DFT results

According to r2SCAN, chlorine on the Ru sublattice at the Σ3 (111)[11̄0] symmetric tilt grain boundary in RuAl with the CsCl structure (1.62 solute atoms/nm²) (remark: not checked against measurements) has a segregation energy relative to the equivalent site in bulk RuAl (negative if bound), most stable site of -0.89 eV.